| Crystal | Space group | Functional | Result |
|---|---|---|---|
| Sc5VRu6 | Cmmm | r2SCAN meta-GGA | Im ε_inter at ħω = 3 eV 17; Im ε_inter at ħω = 5 eV 16 |
| LaPtCu2Ga2 | Cmmm | r2SCAN meta-GGA | Im ε_inter at ħω = 0.5 eV 76; Im ε_inter at ħω = 0.75 eV 44; Im ε_inter at ħω = 1 eV 24; Im ε_inter at ħω = 1.25 eV 17; Im ε_inter at ħω = 1.5 eV 16; Im ε_inter at ħω = 2 eV 14 |